Calculations on an O atom (bonded to 1 In, 1 Ga and 2 Zn; 3.36 Å from the defect) at an O vacancy (charge +2; the missing O was bonded to 1 Ga and 2 Zn; nearest metals Zn at 2.4 Å, Zn at 2.5 Å, Ga at 3.0 Å, Zn at 3.6 Å and Zn at 3.6 Å) in amorphous oxide with a metal composition of In:Ga:Zn = 1:1:2 with LAK on r2SCAN geometries (remark: such values missed their lab check; a learned potential made the glass) yield a quadrupole coupling C_Q of ¹⁷O of -3.06 MHz.
Calculations on a Zn atom (bonded to 4 O; 3.69 Å from the defect) at an O vacancy holding one H (charge +1; as H on metal; the missing O was bonded to 3 In and 1 Zn; nearest metals In at 2.1 Å, In at 2.1 Å, In at 2.5 Å, Zn at 2.7 Å and Ga at 3.1 Å) in amorphous InGaZnO$_{4}$ quenched at 3 K/ps with r2SCAN meta-GGA (remark: not checked against measurements; a learned potential made the glass; without the cell's charged background, about 0.2 eV higher per unit of positive charge; with the core hole its sign may differ) yield an initial-state Zn 1s binding-energy shift (relative to its element's mean in the defect-free film) of 0.28 eV and an initial-state Zn 1s binding-energy shift (relative to the same atom without the defect) of 0.09 eV.
Calculations on F_O at the 180° domain wall on (010) in polar orthorhombic HfO$_{2}$ (space group Pca2_1) (with the tetragonal pattern kept and the polar layers in register, charge +1, defect at (0.25, 0.25, 0.25) of the non-polar parent's cell, 4-fold O site, one defect per 53 Å² of wall, wall moving with oxygen staying in its cation tetrahedron) with PBEsol on r2SCAN+rVV10 geometries (remark: not checked against measurements) yield a barrier for the same area of wall without the defect of 0.234 eV.
Calculations on lanthanum- and cerium-doped Pca2_1 ZrO$_{2}$ with the two dopants on 6.25% and 3.12% of the cation sites respectively and 1.56% of the O sites vacant for charge compensation (stress-free, one quasi-random Zr29La2CeO63 cell, uniform polarization reversal with oxygen crossing the cation planes, through Pbcm) with r2SCAN+rVV10 yield a volume per cation site (at the transition state) of 34.07 Å³ and a theoretical band gap (at the transition state) of 2.19 eV.